Relaxed structures from a DFT study of the reaction AlI3* → AlI2* + I* on Al-terminated γ-TiAl(110) precovered with 8.8 CH3 per nm²

They can include metastable forms and reference structures, such as a clean host or a free molecule. Learned potentials proposed many of the starting structures, and made any amorphous part.

A slab (Al48C12H36Ti36), relaxed in rev-vdW-DF2 with the first 48 atoms held:
132
Lattice="12.1905 0 0 -4.0635 11.2331 0 0 0 25" pbc="T T F"
Al 0 1.404 6
Al 4.064 1.404 6
Al 8.127 1.404 6
Al 0 4.212 6
Al 4.064 4.212 6
Al 8.127 4.212 6
Al 0 7.021 6
Al 4.064 7.021 6
Al 8.127 7.021 6
Al 0 9.829 6
Al 4.064 9.829 6
Al 8.127 9.829 6
Ti 2.032 0 7.404
Ti 6.095 0 7.404
Ti 10.159 0 7.404
Ti 2.032 2.808 7.404
Ti 6.095 2.808 7.404
Ti 10.159 2.808 7.404
Ti -2.032 5.617 7.404
Ti 2.032 5.617 7.404
Ti 6.095 5.617 7.404
Ti -2.032 8.425 7.404
Ti 2.032 8.425 7.404
Ti 6.095 8.425 7.404
Al 0 1.404 8.808
Al 4.064 1.404 8.808
Al 8.127 1.404 8.808
Al 0 4.212 8.808
Al 4.064 4.212 8.808
Al 8.127 4.212 8.808
Al 0 7.021 8.808
Al 4.064 7.021 8.808
Al 8.127 7.021 8.808
Al 0 9.829 8.808
Al 4.064 9.829 8.808
Al 8.127 9.829 8.808
Ti 2.032 0 10.212
Ti 6.095 0 10.212
Ti 10.159 0 10.212
Ti 2.032 2.808 10.212
Ti 6.095 2.808 10.212
Ti 10.159 2.808 10.212
Ti -2.032 5.617 10.212
Ti 2.032 5.617 10.212
Ti 6.095 5.617 10.212
Ti -2.032 8.425 10.212
Ti 2.032 8.425 10.212
Ti 6.095 8.425 10.212
Al 0.009 1.399 11.595
Al 4.032 1.371 11.605
Al 0.006 4.199 11.587
Al 4.052 4.222 11.605
Al 0.004 7.017 11.573
Al 4.076 7.038 11.568
Al -0.029 9.825 11.617
Al 8.139 9.805 11.574
Al 8.127 1.431 11.733
Al 8.113 6.991 11.706
Al 4.087 9.891 11.676
Al 8.13 4.188 11.786
Ti 2.027 5.599 12.918
Ti 2.024 8.456 12.899
Ti 5.992 0.007 13.017
Ti 10.296 0.046 13.027
Ti 2.027 2.736 12.982
Ti -1.986 8.399 13.032
Ti 6.064 8.43 13.04
Ti -2.067 11.188 13.008
Ti 5.91 2.791 13.054
Ti 10.309 2.793 13.119
Ti -1.909 5.62 13.081
Ti 6.021 5.65 13.085
Al 0.186 7.05 14.24
Al 3.789 7.058 14.233
Al 8.063 9.819 14.223
Al 0.278 4.207 14.33
Al 3.839 9.87 14.543
Al 3.925 1.386 14.613
Al 3.963 4.208 14.621
Al 8.413 7.048 14.58
Al 0.261 1.395 14.732
H 9.042 1.951 14.698
C 9.993 1.359 14.844
H 9.632 0.289 14.926
H -1.503 8.86 14.934
C -2.176 9.79 14.909
H -1.503 10.719 14.89
Al 7.195 4.006 14.955
H 6.339 6.135 14.96
C 5.665 7.098 14.953
H 6.29 8.066 14.968
Al 1.008 9.786 15.035
C 10.547 4.332 15.085
H 9.981 5.324 15.072
Al 6.615 1.27 15.24
H 9.779 3.562 15.245
H 10.293 1.557 15.882
H 5.405 7.069 16.027
H -2.499 9.819 15.966
H -1.178 4.393 16.092
C 4.426 9.722 16.48
C 3.626 1.351 16.622
C 3.8 4.642 16.59
C 8.302 7.488 16.554
H 5.262 9.021 16.607
C 0.204 1.087 16.726
H 8.013 8.541 16.726
H 2.814 2.06 16.836
C 7.887 4.245 16.817
H 3.843 5.719 16.825
H 2.819 4.285 16.945
C 0.645 9.287 16.93
H 4.765 10.685 16.884
H 11.625 0.342 16.999
H 3.31 0.361 16.983
H 8.595 5.068 16.951
H 9.303 7.357 17.003
H 1.164 0.723 17.114
H 7.596 6.877 17.132
H -0.397 8.971 17.1
H 3.598 9.378 17.121
C 6.96 1.213 17.205
H 4.489 1.657 17.225
H 8.361 3.33 17.193
H 4.573 4.14 17.195
H 1.291 8.429 17.184
H -0.03 2.011 17.285
H 8.032 1.262 17.446
H 7.017 4.447 17.467
H 6.569 0.281 17.638
H 0.863 10.099 17.639
H 6.472 2.056 17.715
